| Crystal | Symmetry | System | Method | Remark | Calculated band gap [eV] | observed |
|---|---|---|---|---|---|---|
| Pt4Pd3Al | Fmmm, No. 69 | - | GAM | - | 0.0 | - |
| Ta2Nb2CN3 | P-3m1 | - | hybrid DFT (HSE06) | - | 0.0 | - |
| Cs2KCrBr6 | Fm-3m, No. 225 | (110) surface plane, film thickness 7.9 Å | DFT (r2SCAN) | - | 2.1 | - |
| Ca3La4 | I4/mmm | (101) surface, 11.1 Å film | hybrid DFT (HSE06) | - | 0.0 | - |
| Zr3O | P6_322, No. 182 | (11-20) surface plane, film thickness 8.4 Å | hybrid DFT (HSE06) | - | 0.0 | - |
| Y2Ni2Sn | - | (010)-oriented film, about 11 Å thick, with gold in place of the outermost nickel | AM05 | - | 0.0 | - |
| LaAgSeTe | R-3m, No. 166 | (11-20) surface plane, film thickness 7.1 Å | hybrid DFT (HSE06) | - | 2.1 | - |
| PbSnSSe | R3m, No. 160 | (11-20) surface plane, film thickness 6.3 Å | hybrid DFT (HSE06) | doubtful: the cells may differ in a second way, such as a distortion that only some of them made, so their differences needn't come from the stated change | 0.9 | - |
| Ir7NiGe4 | C2/m, No. 12 | - | hybrid DFT (HSE06) | - | 0.0 | - |
| Be2Ge2PAs3 | C2, No. 5 | - | PBE0 | - | 2.0 | - |
| NaSnF2Br | P2_1/m, No. 11 | (010) surface plane, film thickness 8.1 Å | hybrid DFT (HSE06) | - | 4.3 | - |
| LuIrAl | P-62m, No. 189 | - | vdW-DF-C09 | - | 0.0 | - |
| BaYNO | Pca2_1, No. 29 | (100) surface plane, film thickness 10.7 Å | hybrid DFT (HSE06) | - | 1.9 | - |
| FeSi | - | (110)-oriented film, ~14 Å thick | hybrid DFT (HSE06) | - | 0.0 | - |
| LaLuGa2O6 | R32, No. 155 | - | DD-r2SCANH | - | 6.6 | - |
| Mo3Co | Pm-3n, No. 223 | - | BLYP | - | 0.0 | - |
| KGaTe2 | I-42d, No. 122 | - | DFT (r2SCAN) | - | 1.8 | - |
| Lu2Ni2In | P4/mbm, No. 127 | (100) surface plane, film thickness 10.8 Å | HISS+SOC | - | 0.0 | - |
| ZrAgAl | - | (100)-oriented film, about 11 Å thick, with copper in place of the outermost silver | HISS | - | 0.0 | - |
| NaSrBi | P-62m, No. 189 | - | LAK | - | 0.6 | - |
| HfTiNiSi2 | I-4m2, No. 119 | (100) surface plane, film thickness 9.5 Å | hybrid DFT (HSE06) | - | 0.0 | - |
| Cs2Tl3Cl5 | C2/m, No. 12 | (100) surface plane, film thickness 13.3 Å | hybrid DFT (HSE06) | - | 4.0 | - |
| Ta2NbAsP2 | - | (010)-oriented film, ~15 Å slab cut parallel to {10-10} of the hexagonal parent structure, with V occupying the outermost Ta sites | DFT (r2SCAN) | - | 0.0 | - |
| Sc2SnN | P6_3/mmc, No. 194 | (11-20) surface plane, film thickness 8.2 Å | hybrid DFT (HSE06) | - | 0.0 | - |
| TaNb3C2N2 | P-6m2 | (11-20) surface, 6.0 Å film | hybrid DFT (HSE06) | - | 0.0 | - |
| Cu2HgSiS2Te2 | P1, No. 1 | - | hybrid DFT (HSE06) | - | 1.1 | - |
| TaNi2Te2 | Pnma | sheet, 1 layer | HSE12s | - | 0.0 | - |
| Ti3AuAl2 | Cmmm, No. 65 | - | hybrid DFT (HSE06) | - | 0.0 | - |
| Pb2CdI6 | P-31m, No. 162 | 2D form, 2 monolayers | HSE06+D3 | - | 3.3 | - |
| Ta2Al | I4/mcm, No. 140 | (101) surface plane, film thickness 9.9 Å | hybrid DFT (HSE06) | - | 0.0 | bulk Ta2Al (P42/mnm): band gap = 0 eV (metallic, no gap) |
| Y2RuNi | P4/mmm, No. 123 | (110) surface plane, film thickness 9.5 Å | hybrid DFT (HSE06) | - | 0.0 | - |
| SrCo2Ga5 | Immm | (100) surface, 7.9 Å film | DFT (PBEsol) | - | 0.0 | - |